HgIn2NpCl6 (R3, rhombohedral) by r²SCAN+rVV10 → conduction-band effective mass parallel to the ab plane 21 m_e